We ran the study of adsorption in HSE06+D4 (starting from r2SCAN's structures) on the (100) surface of Sc2SiS [I41/amd] (slab: large) and found that its H adsorption energy (HSE06+D4) is -0.35 eV.

When a (0001) slab of GaSiTe [R-3m] is calculated with the study of adsorption in HSE06+D4 (starting from r2SCAN+rVV10's structures), the H adsorption energy (HSE06+D4) is 1.91 eV.

When the (0001) surface of Rh3InSnSe2 [R-3m] (slab: large) is calculated with the study of adsorption in HSE06+D4 (starting from r2SCAN+rVV10's structures) (remark: at this coverage), the H adsorption energy (HSE06+D4) is -0.72 eV.

We ran the study of adsorption in HSE06+D4 (starting from r2SCAN's structures) on a (0001) slab of Zr5C4 [R-3m] and found that its H adsorption energy (HSE06+D4) is -1.39 eV, its Cl adsorption energy (HSE06+D4) is -3.20 eV and its E_ads(H) − E_ads(Cl) (HSE06+D4) is 1.82 eV.

When the (130) surface of Zr3AlN [Cmcm] is calculated with the study of adsorption in HSE06+D4 (starting from r2SCAN's structures), the H adsorption energy (HSE06+D4) is -1.39 eV.

We ran the study of adsorption in HSE06+D4 (starting from r2SCAN's structures) on the (100) surface of Pr2VO4(AsO4) [I-4m2] and found that its H adsorption energy (HSE06+D4) is -0.27 eV.

When a (0001) slab of 1T-niobium(IV) sulfide is calculated with the study of adsorption in HSE06+D4 (starting from r2SCAN's structures), the H adsorption energy (HSE06+D4) is -0.04 eV.

We ran the study of adsorption in HSE06+D4 (starting from r2SCAN's structures) on a (100) slab of Sn2Au4K [I-4c2] and found that its H adsorption energy (HSE06+D4) is -0.15 eV.

When a (010) slab of Sn2Pd3 [Ibam] is calculated with the study of adsorption in HSE06+D4 (starting from r2SCAN's structures), the H adsorption energy (HSE06+D4) is 0.03 eV, the E_ads of CO (HSE06+D4) is -0.48 eV and the difference in adsorption energies (H minus CO) at the HSE06-D4 level is 0.51 eV.

When a (10-10) slab of RhTa8 [R-3] is calculated with the study of adsorption in HSE06+D4 (starting from r2SCAN's structures), the H adsorption energy (HSE06+D4) is -1.285 eV.

We ran the study of adsorption in HSE06+D4 (starting from r2SCAN's structures) on a (10-11) slab of Zn4NiZr [R3m] and found that its H adsorption energy (HSE06+D4) is -0.66 eV, its S adsorption energy (HSE06+D4) is -1.74 eV and its E_ads(H) − E_ads(S) (HSE06+D4) is 1.08 eV.

We ran the study of adsorption in HSE06+D4 (starting from r2SCAN's structures) on a (010) slab of Ni3Y2 [Cmce] and found that its H adsorption energy (HSE06+D4) is -0.88 eV, its E_ads of CO (HSE06+D4) is -2.77 eV and its difference in adsorption energies (H minus CO) at the HSE06-D4 level is 1.88 eV.

When a (111) slab of Ir2PrB2 [Fddd] is calculated with the study of adsorption in HSE06+D4 (starting from r2SCAN's structures), the H adsorption energy (HSE06+D4) is -0.88 eV, the S adsorption energy (HSE06+D4) is -2.51 eV and the E_ads(H) − E_ads(S) (HSE06+D4) is 1.62 eV.

We ran the study of adsorption in HSE06+D4 (starting from r2SCAN's structures) on a (10-10) slab of Al3BC [P63/mmc] (remark: at this coverage) and found that its H adsorption energy (HSE06+D4) is -0.21 eV.

When a (100) slab of InBiS2 [P21/m] is calculated with the study of adsorption in HSE06+D4 (starting from r2SCAN+rVV10's structures) (remark: at this coverage), the H adsorption energy (HSE06+D4) is 0.81 eV.

When a (021) slab of Hf3MgN4 [Cmmm] is calculated with the study of adsorption in HSE06+D4 (starting from r2SCAN's structures), the H adsorption energy (HSE06+D4) is -0.36 eV, the Cl adsorption energy (HSE06+D4) is -2.47 eV and the E_ads(H) − E_ads(Cl) (HSE06+D4) is 2.11 eV.

When a (11-20) slab of WC-type zirconium monotelluride is calculated with the study of adsorption in HSE06+D4 (starting from r2SCAN's structures) (remark: at this coverage), the H adsorption energy (HSE06+D4) is -0.70 eV.

When the (01-12) surface of PrCuO2 [R-3m] is calculated with the study of adsorption in HSE06+D4 (starting from r2SCAN's structures), the H adsorption energy (HSE06+D4) is 0.96 eV.

We ran the study of adsorption in HSE06+D4 (starting from r2SCAN's structures) on a (110) slab of Tc2VTi [Fm-3m] and found that its H adsorption energy (HSE06+D4) is -1.25 eV, its E_ads of OH (HSE06+D4) is -2.12 eV and its difference in adsorption energies (H minus OH) at the HSE06-D4 level is 0.87 eV.

We ran the study of adsorption in HSE06+D4 (starting from r2SCAN's structures) on a (100) slab of yttrium molybdate [Pba2] and found that its H adsorption energy (HSE06+D4) is 0.45 eV.

When the (001) surface of stannite Cu2CdSnS4 [I-42m] is calculated with the study of adsorption in HSE06+D4 (starting from r2SCAN's structures), the H adsorption energy (HSE06+D4) is 1.00 eV, the S adsorption energy (HSE06+D4) is 1.13 eV and the E_ads(H) − E_ads(S) (HSE06+D4) is -0.13 eV.

When the (111) surface of Cu3AsTe4 [P-43m] (slab: large) is calculated with the study of adsorption in HSE06+D4 (starting from r2SCAN's structures), the H adsorption energy (HSE06+D4) is -0.21 eV, the E_ads of CO (HSE06+D4) is -0.75 eV and the difference in adsorption energies (H minus CO) at the HSE06-D4 level is 0.53 eV.

We ran the study of adsorption in HSE06+D4 (starting from r2SCAN's structures) on a (11-23) slab of Zr3O [R-3c] and found that its H adsorption energy (HSE06+D4) is -1.50 eV.

We ran the study of adsorption in HSE06+D4 (starting from r2SCAN's structures) on the (110) surface of Ho3GaO6 [Cmc21] (slab: large) (remark: at this coverage) and found that its H adsorption energy (HSE06+D4) is 1.09 eV.